Simulation summary

compound  symmetry  system  method  remark  result
Au1 Cu2 In4  C2/m  (100) surface, t_film = 3.6 Å  DFT-LDA  -  near-Fermi-level density of states (DOS, window half-width ≈ 0.2 eV) 0.545 states/eV per atom
Ir1 Ru2 Si3  P4/mmm  neutral missing iridium atom, 24-atom supercell  DFT (PBEsol)  -  near-Fermi-level density of states (DOS, window half-width ≈ 0.4 eV) 0.261 states/eV per atom
Al3 Cu2 Sr1  Cmcm  neutral copper on the aluminum site (8-fold site), 24-atom supercell  DFT (PBEsol)  -  near-Fermi-level density of states (DOS, window half-width ≈ 0.4 eV) 0.326 states/eV per atom
Au1 Pt5  P4/mmm  (110) surface, t_film = 7.9 Å  r2SCAN meta-GGA  -  mean distance to the closest neighbouring atom 2.740 Å; z_max − z_min of the slab's atomic positions 6.271 Å; shortest interatomic distance d_min 2.699 Å
As1 Fr1 Zn1  P6₃/mmc  neutral lithium interstitial defect, 24-atom supercell, referenced to the pure elements  r2SCAN+D3(BJ)-ATM  -  E_form 1.54 eV
Ti2Al  P-62m  neutral Ti-on-Al antisite, 36-atom cell, Al-rich  AM05  doubtful: it includes the strain energy of another functional's geometry  E_form 0.92 eV
Ag3 Hf2 Pd1  P4mm  -  AM05  -  near-Fermi-level density of states (DOS, window half-width ≈ 0.4 eV) 0.415 states/eV per atom
N1 Ti3 Zr1  Pm-3m  neutral missing titanium atom, 40-atom supercell  DFT-LDA  -  near-Fermi-level density of states (DOS, window half-width ≈ 0.4 eV) 1.040 states/eV per atom
N4 Ta1 Zr4  I4/m  -  PET-MAD-S 1.6 (machine-learned potential)  -  formation enthalpy -1.71 eV atom⁻¹
MoP₂ (molybdenum diphosphide)  Cmc2₁  -  HISS  -  near-Fermi-level density of states (DOS, window half-width ≈ 0.4 eV) 0.114 states/eV per atom
S1 Se1 W1  -  freestanding sheet  r2SCAN+SOC  -  E_vac − E_CBM 3.89 eV
Br1 Cu1 Ga2 S3  P1  -  HSE06 hybrid DFT  -  calculated VBM–CBM gap 2.23 eV
Sr2SiO4  P21/m  -  SCAN+rVV10  -  me* 0.46 mₑ
Ba4 Br1 Sb1 Se2  I4/mmm  sulfur substitutional on selenium, substituted fraction x = 1/8  PET-OMat-S (machine-learned potential)  -  substitutional energy 0.09 eV
SiSn  Fmmm  -  DFT-LDA  -  near-Fermi-level density of states (DOS, window half-width ≈ 0.4 eV) 0.157 states/eV per atom
Al1 La3 Mg1  -  (001) slab, thickness ≈ 11 Å, indexed as {110} in the underlying tetragonal cell  HSEsol  -  near-Fermi-level density of states (DOS, window half-width ≈ 0.2 eV) 0.724 states/eV per atom
As1 Pt1  P-3m1  neutral missing platinum atom, 36-atom supercell, As-rich conditions  HSE06 hybrid DFT  doubtful: it includes the strain energy of another functional's geometry  E_form 1.98 eV
Ca1 Pb1  P4/mmm  (110) surface, t_film = 20.1 Å  r2SCAN+SOC  doubtful: it includes the strain energy of another functional's geometry  specific surface energy 0.48 J/m2
Ti3B3N  Cmcm  (001) surface, 7.5 Å film  HISS  -  calculated VBM–CBM gap 0.00 eV
Co2 Ni2 Ru3  Cm  (010) surface, t_film = 5.1 Å  HISS  doubtful: the run may have ended in a false, metastable or unconverged electronic or spin state  magnetization M 1.78 Bohr magnetons per atom
Br4 Li2 Mn1  Cmmm  platinum substitutional on lithium, substituted fraction x = 1/8  DFT-LDA  -  net magnetic moment of the simulation cell (spin only) 21 μB; maximum spin magnetic moment on a single atom 4.603 μB
Pd1 Pt2 Se6  P-31m  freestanding sheet, 1 monolayer  PBEsol+DMFT  -  largest screened d-shell local moment in the paramagnetic phase 0.000 μB; largest instantaneous d-shell magnetic moment 0.975 μB
Pd2 Se3 Sn1  P-3  neutral missing palladium atom (next to 4 Se and 2 Sn), 36-atom supercell, referenced to the pure elements  HSE06 hybrid DFT  doubtful: it includes the strain energy of another functional's geometry  E_form 0.89 eV
Be1 Ge4 Mg3 P8  C2  -  evGW@r2SCAN  -  50th-percentile optical transition energy 5.428 eV